Relaxed structures from a DFT study of these cases:
- C on O's site with added H near the interface of amorphous HfO2 on amorphous In3GaZn2O8
- C on O's site near the interface of amorphous HfO2 on amorphous In3GaZn2O8

They can include metastable forms and reference structures, such as a clean host or a free molecule. Learned potentials proposed many of the starting structures, and made any amorphous part.

A periodic cell (CGa10HHf40In30O159Zn20, charge +7), relaxed in r2SCAN:
261
Lattice="11 0 0 0 11 0 0 0 26.6804" pbc="T T T"
In 1.746 9.235 0.296
O 4.401 5.714 0.361
O 5.091 0.001 0.543
Ga 0.843 4.081 0.726
O 3.493 8.245 0.757
In 9.66 1.811 0.934
O 10.475 5.393 0.856
Zn 5.041 1.878 1.071
O 0.367 7.758 1.18
O 7.03 5.339 1.409
O 7.457 9.63 1.478
Zn 6.95 7.443 1.558
In 9.672 9.358 1.804
O 0.596 2.622 1.907
O 1.953 5.062 1.949
O 0.744 10.182 1.923
In 1.882 0.943 2.022
In 4.854 9.512 1.987
In 3.671 6.511 2.118
Zn 7.223 0.432 2.165
O 8.817 7.401 2.204
In 8.89 5.198 2.314
O 9.257 0.375 2.426
O 3.57 2.149 2.428
Zn 5.908 4.162 2.418
O 6.388 2.292 2.479
Ga 0.745 6.426 2.452
O 9.148 3.148 2.751
O 5.371 7.63 2.832
O 3.153 10.416 3.005
Zn 3.013 3.801 3.232
O 2.123 7.281 3.395
O 4.588 5.03 3.519
O 5.816 10.712 3.545
O 10.562 5.717 3.668
In 1.592 9.221 3.736
Zn 4.301 0.903 3.817
Zn 7.707 2.422 3.885
In 0.006 3.421 3.926
O 10.386 9.13 3.996
O 0.766 1.269 4.208
O 7.883 5.56 4.242
In 9.98 0.187 4.409
In 9.195 7.373 4.44
In 5.787 6.566 4.668
O 1.877 3.889 4.785
O 8.029 0.69 4.853
O 7.284 8.024 5.057
In 6.685 9.918 5.261
O 3.61 1.285 5.553
O 7.011 3.08 5.63
O 9.766 3.552 5.639
Ga 8.081 4.601 5.811
O 3.899 6.975 5.865
O 1.934 9.43 5.863
In 2.672 5.291 6.045
In 1.622 0.958 6.112
O 6.332 5.461 6.38
O 10.013 7.695 6.403
O 10.641 0.095 6.465
O 4.9 9.665 6.627
Ga 3.397 8.544 6.667
Zn 0.15 9.183 6.715
In 7.696 1.44 6.793
Zn 5.441 3.587 6.815
Ga 4.422 0.428 6.962
O 7.6 10.371 7.122
O 1.062 5.547 7.345
In 10.759 3.936 7.442
O 5.691 1.587 7.522
O 3.708 4.176 7.473
O 8.858 5.138 7.549
Ga 9.286 6.938 7.84
O 0.85 2.178 7.889
O 2.87 0.3 7.96
Zn 6.342 6.233 8.055
O 8.976 2.221 8.22
In 10.329 0.63 8.535
O 2.906 8.174 8.514
O 7.726 7.494 8.646
O 6.197 3.937 8.73
O 0.348 9.74 8.683
Zn 1.518 6.684 8.787
Zn 2.438 1.984 8.942
In 7.08 9.501 8.877
In 8.171 3.924 9.287
O 10.544 7.088 9.314
Zn 5.796 2.011 9.497
In 4.219 4.6 9.477
In 2.291 10.005 9.557
O 10.298 4.391 9.739
O 5.422 6.304 9.74
O 8.965 10.156 9.705
O 3.939 2.585 9.93
O 6.273 0.172 9.988
Ga 10.295 8.862 10.069
O 2.631 5.982 10.293
In 4.073 7.654 10.519
O 1.964 0.839 10.607
O 6.127 8.752 10.698
O 10.193 1.191 10.762
O 7.458 2.598 10.777
Ga 9.896 6.069 10.851
In 8.137 0.663 11.033
O 8.142 5.327 11.028
O 3.674 9.591 11.115
In 10.827 3.081 11.188
O 0.84 9.117 11.162
In 7.015 7.02 11.316
O 9.191 7.853 11.35
Ga 5.389 10.357 11.55
Zn 0.59 0.151 11.773
In 3.426 1.947 11.912
O 3.957 4.163 12.091
In 2.081 5.081 12.15
O 10.995 5.549 12.247
O 5.299 1.107 12.346
O 1.512 2.979 12.278
Zn 7.372 3.765 12.263
O 5.026 6.891 12.436
O 7.513 10.494 12.626
O 9.471 3.419 12.85
Ga 4.854 5.243 13.245
In 1.015 8.611 13.153
In 8.876 8.965 13.152
O 10.553 10.345 13.242
O 2.427 0.806 13.507
O 2.081 6.703 13.533
O 8.002 1.979 13.569
O 7.448 7.51 13.62
O 5.144 9.954 13.59
C 9.148 2.496 13.679
O 6.419 4.428 13.723
Zn 5.637 8.128 13.871
O 10.358 7.732 14.123
Hf 6.388 0.532 14.209
Hf 10.991 5.873 14.374
Zn 3.443 10.387 14.413
O 1.237 4.107 14.471
Hf 1.311 1.953 14.641
O 9.997 2.174 14.617
O 2.158 8.904 14.849
Zn 9.927 0.004 15.041
O 5.103 1.967 15.024
O 4.119 5.298 14.983
H 1.943 4.382 15.074
O 9.341 5.212 15.203
Zn 7.842 6.594 15.297
O 8.113 10.946 15.341
Hf 3.04 7.069 15.442
O 4.833 8.024 15.62
O 0.636 0.34 15.72
Hf 5.707 3.874 15.7
O 1.23 6.184 16.011
O 2.505 2.425 16.096
O 7.42 2.622 16.202
O 5.885 10.849 16.171
O 3.182 10.755 16.344
O 6.792 5.38 16.424
Hf 9.119 3.709 16.609
Hf 1.478 9.816 16.832
Hf 4.417 1.233 16.898
O 7.662 7.899 16.878
Hf 7.762 0.764 17.25
Hf 5.821 8.946 17.169
O 4.706 3.378 17.33
O 0.07 3.775 17.291
O 2.604 7.939 17.369
O 10.831 8.294 17.354
O 9.534 10.667 17.624
Hf 1.97 3.247 17.886
Hf 0.919 6.703 17.988
O 9.201 2.079 18.102
O 8.713 4.772 18.113
O 5.999 1.254 18.337
Hf 9.037 8.762 18.299
Hf 7.021 6.059 18.361
O 5.38 7.405 18.416
O 7.26 9.98 18.448
O 4.578 9.896 18.522
O 3.34 1.845 18.645
O 1.335 10.67 18.581
O 2.167 5.065 18.706
O 0.86 2.127 19.125
Hf 10.47 0.523 19.282
O 6.029 4.792 19.354
O 8.371 7.178 19.449
Hf 5.258 2.992 19.498
Hf 10.115 3.654 19.455
O 10.753 5.824 19.456
Hf 3.754 8.178 19.525
O 1.591 7.67 19.73
O 10.072 9.436 19.93
Hf 5.946 10.731 20.053
Hf 2.522 0.689 20.17
O 6.843 2.404 20.513
O 8.721 4.48 20.637
O 4.533 1.027 20.728
O 9.805 1.941 20.651
Hf 1.591 5.678 20.74
O 3.677 6.505 20.657
O 2.735 9.712 20.772
O 5.113 9.037 20.931
O 0.609 0.168 21.041
O 0.482 3.956 21.045
O 4.291 3.672 21.153
Hf 9.326 6.314 21.154
Hf 0.715 9.065 21.25
O 7.427 10.606 21.323
O 2.287 1.916 21.767
O 0.171 6.935 21.823
Hf 7.558 3.441 22.004
O 8.085 7.577 22.086
Hf 0.276 2.079 22.155
Hf 4.481 5.474 22.27
O 6.481 5.161 22.385
O 2.317 5.576 22.582
Hf 4.18 2.146 22.7
Hf 3.936 9.135 22.672
Hf 8.234 9.492 22.679
O 1.995 8.545 22.835
O 10.257 9.353 22.791
O 8.93 5.309 23.033
O 4.235 0.035 23.137
O 6.251 2.319 23.233
O 9.008 2.549 23.241
O 4.812 7.345 23.273
O 0.619 0.631 23.74
O 4.11 4.033 23.655
O 0.513 3.216 23.822
Hf 7.331 6.546 23.824
Hf 1.458 6.844 23.864
O 7.291 8.599 24.265
O 8.657 10.865 24.267
Hf 9.786 4.153 24.527
O 3.256 1.823 24.589
Hf 7.561 1.655 24.686
Hf 10.539 10.211 24.723
O 6.175 0.147 24.938
O 0.011 5.865 24.851
O 3.801 9.174 24.875
O 5.823 5.79 25.002
O 2.865 6.274 25.097
Hf 4.168 0.104 25.298
Hf 1.229 1.853 25.297
O 0.637 8.447 25.259
O 8.069 3.494 25.422
O 8.504 6.252 25.486
Hf 3.886 4.29 25.63
Hf 4.563 7.355 25.631
Hf 7.322 9.835 26.091
O 10.874 0.516 26.216
O 10.631 3.092 26.186
O 2.194 3.482 26.3
Zn 6.8 4.646 26.308
Hf 10.169 7.056 26.266
O 9.323 9.052 26.253
O 5.34 3.135 26.353
O 2.413 0.286 26.521
O 7.953 0.941 26.649
O 6.096 8.245 26.612

A periodic cell (CGa10HHf40In30O159Zn20, charge +7), relaxed in r2SCAN:
261
Lattice="11 0 0 0 11 0 0 0 26.6804" pbc="T T T"
In 1.765 9.226 0.291
O 4.384 5.692 0.369
O 5.126 10.967 0.534
Ga 0.862 4.056 0.738
O 3.507 8.225 0.773
In 9.665 1.797 0.95
O 10.526 5.352 0.894
Zn 5.088 1.845 1.083
O 0.452 7.74 1.165
O 7.002 5.265 1.443
Zn 6.95 7.367 1.46
O 7.456 9.616 1.504
O 8.899 7.309 1.688
In 9.669 9.362 1.802
O 0.596 2.594 1.898
O 0.756 10.169 1.939
In 1.904 0.931 2.028
O 1.97 5.006 2.002
In 4.904 9.481 1.995
In 3.688 6.475 2.139
Zn 7.25 0.393 2.256
In 8.895 5.191 2.295
O 3.598 2.133 2.426
Ga 0.772 6.408 2.432
O 9.273 0.369 2.459
O 6.403 2.247 2.536
Zn 5.907 4.107 2.49
O 9.157 3.149 2.774
O 5.419 7.577 2.79
O 3.192 10.399 2.983
Zn 3.026 3.758 3.272
O 2.15 7.238 3.408
O 4.592 5.003 3.567
O 5.848 10.675 3.579
O 10.55 5.781 3.658
In 1.634 9.191 3.708
Zn 4.342 0.877 3.816
Zn 7.744 2.403 3.934
In 0.008 3.422 3.922
O 10.354 9.077 3.942
O 0.784 1.292 4.173
O 7.921 5.588 4.225
In 10.04 0.155 4.441
In 9.261 7.339 4.535
In 5.835 6.578 4.653
O 1.886 3.82 4.848
O 8.092 0.681 4.907
O 7.339 8.06 4.947
In 6.726 9.929 5.323
O 3.688 1.375 5.533
O 7.083 3.071 5.684
O 9.805 3.619 5.658
Ga 8.112 4.624 5.819
O 3.984 6.973 5.844
O 1.973 9.328 5.793
In 2.735 5.3 6.033
In 1.677 1.294 6.077
O 6.391 5.488 6.371
O 10.024 7.729 6.44
O 10.791 0.149 6.465
Ga 3.457 8.558 6.601
O 4.91 9.733 6.576
Zn 0.233 9.194 6.667
Zn 5.488 3.572 6.824
In 7.789 1.42 6.865
Ga 4.414 0.483 6.977
O 7.685 10.342 7.168
O 1.108 5.667 7.278
O 5.759 1.565 7.538
In 10.792 4.074 7.467
O 3.762 4.196 7.471
O 8.865 5.188 7.558
O 0.924 2.371 7.781
O 2.856 0.434 7.949
Ga 9.306 6.986 7.889
Zn 6.379 6.25 8.057
O 9.045 2.129 8.352
In 10.552 0.636 8.549
O 2.971 8.258 8.451
O 0.32 9.547 8.603
O 6.219 3.954 8.72
Zn 1.534 6.814 8.714
O 7.747 7.551 8.68
In 7.23 9.585 8.987
Zn 2.316 2.107 9.113
In 8.182 3.9 9.294
O 10.564 7.072 9.348
In 2.219 10.064 9.443
Zn 5.828 2.007 9.508
In 4.247 4.586 9.488
O 10.229 4.383 9.731
O 5.437 6.331 9.728
O 9.128 10.332 9.845
O 3.991 2.512 9.969
O 6.373 0.217 10.063
O 1.118 0.775 10.093
Ga 10.345 8.883 10.114
O 2.703 6.129 10.172
In 4.101 7.791 10.392
O 6.099 8.8 10.701
O 7.433 2.647 10.815
Ga 9.849 6.071 10.831
O 8.098 5.356 11.036
O 3.657 9.779 10.964
In 8.176 0.742 11.191
O 1.761 3.246 11.214
O 0.877 9.14 11.203
In 10.751 3.188 11.325
In 6.948 7.029 11.29
O 9.162 7.87 11.322
Ga 5.358 10.445 11.533
O 10.051 1.371 11.793
Zn 0.582 0.191 11.928
In 2.097 5.205 11.928
In 3.491 2.217 12.044
O 4.021 4.298 12.076
O 10.975 5.435 12.169
Zn 7.33 3.84 12.288
O 5.253 1.172 12.387
O 4.96 6.982 12.42
O 7.431 10.453 12.681
O 9.326 3.59 13.061
In 0.929 8.487 13.162
In 8.817 8.879 13.159
Ga 4.855 5.362 13.286
O 2.111 1.012 13.362
O 10.503 10.117 13.353
O 2.047 6.642 13.515
O 7.874 2.016 13.562
O 4.98 10.013 13.573
C 9.019 2.534 13.718
O 7.361 7.499 13.652
O 6.389 4.501 13.771
Zn 5.566 8.216 13.854
O 1.429 3.962 14.017
O 10.303 7.479 14.041
Hf 6.347 0.501 14.223
Hf 0 5.68 14.347
Zn 3.225 10.518 14.276
H 2.243 4.246 14.487
O 9.86 2.118 14.627
O 2.115 8.883 14.826
Hf 1.124 2.007 14.973
O 5.117 1.96 15.046
O 4.048 5.253 14.988
Zn 9.868 10.935 14.993
O 9.348 5.171 15.276
Zn 7.851 6.533 15.28
Hf 2.985 7.035 15.422
O 8.069 10.968 15.376
O 4.798 7.959 15.617
Hf 5.691 3.868 15.723
O 0.56 0.246 15.773
O 1.196 6.06 16.007
O 2.66 2.329 16.076
O 7.411 2.621 16.245
O 5.858 10.806 16.191
O 3.16 10.74 16.261
O 6.771 5.373 16.446
O 0.282 3.263 16.556
Hf 9.185 3.564 16.553
Hf 1.503 9.776 16.839
Hf 4.403 1.192 16.893
O 7.663 7.875 16.878
Hf 5.803 8.88 17.15
Hf 7.722 0.738 17.269
O 2.565 7.887 17.345
O 10.814 8.306 17.338
O 4.687 3.359 17.358
O 9.479 10.677 17.665
Hf 1.994 3.199 17.819
O 8.904 4.741 18.036
Hf 0.878 6.707 17.978
O 9.223 2.089 18.123
Hf 9.016 8.762 18.305
O 5.975 1.22 18.363
Hf 7.073 6.024 18.351
O 5.407 7.36 18.438
O 4.532 9.838 18.499
O 7.219 9.937 18.454
O 3.299 1.81 18.642
O 2.033 5.007 18.647
O 1.333 10.713 18.564
O 0.762 2.243 19.038
Hf 10.473 0.542 19.263
O 6.08 4.745 19.316
Hf 5.268 2.97 19.51
O 10.737 5.807 19.477
O 8.385 7.17 19.454
Hf 3.758 8.127 19.539
Hf 10.011 3.647 19.566
O 1.583 7.649 19.72
O 10.078 9.433 19.923
Hf 5.914 10.67 20.046
Hf 2.527 0.656 20.188
O 6.851 2.417 20.539
O 8.624 4.518 20.643
O 3.642 6.422 20.622
O 4.527 0.996 20.73
O 9.783 1.914 20.684
Hf 1.547 5.664 20.748
O 2.718 9.685 20.774
O 5.079 8.984 20.934
O 0.611 0.179 21.023
O 0.411 3.958 21.104
O 4.301 3.658 21.158
Hf 9.297 6.335 21.191
Hf 0.691 9.061 21.259
O 7.384 10.585 21.32
O 2.274 1.923 21.754
O 0.144 6.946 21.822
Hf 7.508 3.457 22.057
O 8.056 7.591 22.099
Hf 0.263 2.068 22.189
Hf 4.432 5.468 22.291
O 6.437 5.179 22.412
O 2.27 5.595 22.593
Hf 4.163 2.133 22.707
Hf 3.897 9.12 22.696
Hf 8.211 9.509 22.698
O 10.237 9.363 22.787
O 1.963 8.536 22.851
O 8.898 5.31 23.04
O 4.216 0.022 23.139
O 6.222 2.327 23.257
O 8.984 2.564 23.253
O 4.778 7.338 23.279
O 0.615 0.629 23.747
O 4.067 4.02 23.656
O 0.502 3.216 23.841
Hf 7.299 6.555 23.847
Hf 1.401 6.842 23.915
O 7.277 8.611 24.277
O 8.65 10.885 24.261
O 3.245 1.81 24.589
Hf 9.776 4.169 24.558
Hf 7.556 1.658 24.706
Hf 10.526 10.201 24.739
O 6.167 0.153 24.93
O 10.96 5.876 24.911
O 3.771 9.17 24.889
O 5.786 5.777 25.016
O 2.834 6.267 25.11
Hf 4.164 0.1 25.306
Hf 1.218 1.845 25.309
O 0.614 8.457 25.275
O 8.06 3.496 25.442
O 8.457 6.229 25.496
Hf 3.89 4.269 25.639
Hf 4.526 7.346 25.653
Hf 7.298 9.855 26.114
O 10.882 0.502 26.228
O 10.619 3.074 26.189
O 9.308 9.1 26.24
O 5.336 3.095 26.345
O 2.198 3.466 26.304
Zn 6.78 4.632 26.321
Hf 10.075 7.074 26.381
O 2.425 0.284 26.539
O 6.08 8.249 26.594
O 7.954 0.939 26.657

A periodic cell (CGa10HHf40In30O159Zn20, charge +5), relaxed in r2SCAN:
261
Lattice="11 0 0 0 11 0 0 0 26.6804" pbc="T T T"
In 1.746 9.228 0.272
O 4.383 5.714 0.361
O 5.091 10.985 0.525
Ga 0.854 4.063 0.73
O 3.493 8.242 0.76
In 9.652 1.812 0.926
O 10.515 5.362 0.896
Zn 5.051 1.857 1.066
O 0.439 7.749 1.15
O 7.004 5.287 1.429
Zn 6.931 7.38 1.441
O 7.428 9.629 1.49
O 8.882 7.326 1.658
In 9.641 9.378 1.778
O 0.595 2.603 1.908
O 0.725 10.182 1.916
In 1.886 0.932 1.988
O 1.964 5.042 1.964
In 4.876 9.499 1.977
In 3.664 6.503 2.122
Zn 7.215 0.417 2.213
In 8.889 5.216 2.301
O 9.246 0.389 2.434
O 3.574 2.136 2.421
Zn 5.881 4.131 2.445
Ga 0.752 6.421 2.422
O 6.401 2.276 2.473
O 9.156 3.169 2.759
O 5.399 7.601 2.78
O 3.147 10.398 2.974
Zn 3.012 3.781 3.239
O 2.12 7.273 3.396
O 4.579 5.026 3.529
O 5.794 10.707 3.557
O 10.529 5.825 3.659
In 1.575 9.215 3.711
Zn 4.262 0.872 3.828
Zn 7.718 2.434 3.884
In 10.993 3.395 3.947
O 10.314 9.096 3.914
O 0.738 1.272 4.227
O 7.915 5.62 4.222
In 9.971 0.161 4.427
In 9.246 7.364 4.546
In 5.795 6.606 4.645
O 1.855 3.914 4.766
O 8.022 0.698 4.856
O 7.316 8.09 4.92
In 6.665 9.946 5.299
O 3.564 1.338 5.531
O 7.025 3.112 5.604
O 9.78 3.607 5.66
Ga 8.086 4.639 5.809
O 3.887 7.014 5.798
O 1.9 9.431 5.822
In 2.645 5.334 6.021
In 1.581 1.064 6.161
O 6.344 5.521 6.335
O 10.036 7.77 6.445
O 10.609 0.129 6.486
Ga 3.383 8.574 6.616
O 4.846 9.734 6.559
In 7.706 1.461 6.793
Zn 5.443 3.631 6.763
Zn 0.181 9.248 6.788
Ga 4.353 0.486 6.959
O 7.559 10.392 7.156
O 1.045 5.585 7.33
O 3.725 4.244 7.42
O 5.683 1.608 7.462
In 10.705 3.988 7.54
O 8.826 5.198 7.526
O 0.819 2.228 7.878
Ga 9.284 6.973 7.855
O 2.819 0.385 7.968
Zn 6.385 6.152 8.098
O 8.934 2.248 8.234
O 2.919 8.217 8.454
In 10.33 0.698 8.591
O 6.214 4.013 8.633
O 7.701 7.53 8.58
O 0.353 9.793 8.708
Zn 1.536 6.723 8.762
In 7.122 9.504 8.945
Zn 2.251 2.094 9.157
O 10.556 7.135 9.293
Zn 5.79 1.93 9.405
In 8.126 3.935 9.375
In 4.21 4.58 9.443
In 2.326 10.011 9.536
O 10.21 4.373 9.713
O 8.978 10.193 9.748
O 5.44 6.266 9.792
O 4.011 2.546 9.881
O 6.283 0.133 10.045
Ga 10.314 8.898 10.098
O 2.694 6.079 10.236
In 4.127 7.676 10.505
O 2.004 0.739 10.642
O 10.236 1.251 10.741
O 7.28 2.53 10.694
Ga 9.86 6.088 10.781
O 6.171 8.704 10.774
O 8.148 5.37 10.973
In 8.227 0.705 11.128
O 1.636 3.274 11.058
O 3.744 9.61 11.087
O 0.874 9.11 11.159
O 9.185 7.89 11.337
In 7.009 6.958 11.414
In 10.633 3.22 11.453
Ga 5.452 10.352 11.582
Zn 0.584 0.194 11.814
In 3.3 2.014 11.849
In 2.036 5.096 12
O 3.951 4.139 12.098
O 10.935 5.514 12.155
Zn 6.4 2.936 12.317
O 5.298 1.247 12.425
O 5.001 6.88 12.522
O 7.415 10.498 12.651
C 9.16 3.114 13.12
In 0.94 8.537 13.127
O 8.31 2.149 13.168
Ga 4.832 5.221 13.236
In 8.873 8.943 13.166
O 10.455 10.345 13.191
O 2.235 1.004 13.423
O 2.029 6.648 13.5
O 5.017 9.998 13.597
O 6.258 4.213 13.707
O 7.426 7.537 13.688
Zn 5.609 8.177 13.902
O 1.215 3.918 13.951
O 9.183 4.052 13.962
O 10.349 7.577 14.026
Hf 6.339 0.443 14.284
Hf 0.031 5.66 14.321
Zn 3.247 10.552 14.345
O 2.157 8.904 14.779
Zn 9.932 0.33 14.898
Hf 1.262 2.092 14.865
H 3.203 4.559 14.925
O 3.971 5.165 14.985
O 5.096 1.888 15.091
O 8.122 0.076 15.293
O 10.358 2.26 15.396
Zn 8.03 6.662 15.356
Hf 2.957 7.14 15.421
O 0.687 0.111 15.601
O 4.833 7.904 15.633
Hf 5.902 3.744 15.749
O 9.652 5.616 15.783
O 1.342 5.997 15.961
O 7.506 2.607 16.188
O 5.889 10.761 16.196
O 2.53 2.553 16.258
O 6.771 5.431 16.314
O 3.158 10.773 16.312
Hf 9.285 3.692 16.424
Hf 1.421 9.776 16.825
O 7.659 7.908 16.892
Hf 4.415 1.18 16.963
Hf 5.813 8.874 17.187
Hf 7.819 0.742 17.266
O 2.536 7.887 17.319
O 4.836 3.325 17.352
O 10.824 8.233 17.353
O 0.108 3.983 17.518
O 9.537 10.617 17.628
Hf 0.826 6.543 17.899
Hf 1.974 3.296 18.032
O 9.235 2.018 18.15
O 8.583 4.562 18.103
Hf 7.057 5.957 18.316
Hf 9.042 8.724 18.301
O 6.037 1.213 18.356
O 5.345 7.364 18.422
O 4.538 9.882 18.503
O 7.254 9.94 18.462
O 1.322 10.649 18.581
O 3.375 1.865 18.699
O 2.22 5.132 18.78
O 0.868 2.08 19.157
Hf 10.463 0.509 19.284
Hf 10.003 3.632 19.427
O 5.982 4.815 19.377
O 8.335 7.131 19.425
Hf 5.291 2.982 19.507
O 10.683 5.833 19.472
Hf 3.703 8.136 19.494
O 1.534 7.643 19.692
O 10.039 9.411 19.951
Hf 5.93 10.68 20.044
Hf 2.512 0.659 20.165
O 6.866 2.43 20.533
O 4.543 0.997 20.74
O 9.792 1.918 20.675
O 8.678 4.497 20.665
Hf 1.532 5.711 20.749
O 3.634 6.537 20.708
O 2.717 9.676 20.762
O 5.085 9.004 20.914
O 0.608 0.148 21.045
O 0.461 3.956 21.017
Hf 9.287 6.323 21.144
O 4.295 3.66 21.162
Hf 0.698 9.041 21.227
O 7.397 10.608 21.33
O 2.287 1.905 21.751
O 0.123 6.943 21.847
Hf 7.534 3.471 22.037
Hf 0.278 2.099 22.125
O 8.043 7.586 22.078
Hf 4.433 5.46 22.275
O 6.436 5.177 22.406
O 2.267 5.585 22.599
Hf 4.171 2.125 22.688
Hf 3.906 9.105 22.65
Hf 8.223 9.498 22.674
O 1.966 8.525 22.834
O 10.239 9.357 22.79
O 8.886 5.318 23.047
O 4.214 0.004 23.127
O 6.223 2.33 23.249
O 8.967 2.568 23.262
O 4.807 7.342 23.295
O 0.603 0.645 23.728
O 4.064 4.017 23.655
O 0.481 3.23 23.812
Hf 7.288 6.56 23.825
Hf 1.388 6.843 23.894
O 7.289 8.614 24.266
O 8.639 10.885 24.251
Hf 9.763 4.177 24.546
O 3.234 1.798 24.57
Hf 7.549 1.665 24.685
Hf 10.523 10.217 24.709
O 6.154 0.156 24.925
O 10.953 5.88 24.914
O 3.749 9.165 24.876
O 5.782 5.773 25.009
O 2.825 6.275 25.104
Hf 4.148 0.09 25.282
Hf 1.206 1.86 25.274
O 0.601 8.467 25.26
O 8.065 3.486 25.46
O 8.442 6.235 25.491
Hf 3.882 4.29 25.629
Hf 4.521 7.352 25.624
Hf 7.297 9.86 26.087
O 10.87 0.527 26.208
O 10.625 3.092 26.185
O 9.304 9.114 26.232
O 5.323 3.12 26.346
O 2.196 3.468 26.297
Zn 6.784 4.644 26.309
Hf 10.06 7.082 26.369
O 2.407 0.285 26.524
O 7.943 0.937 26.645
O 6.067 8.263 26.573
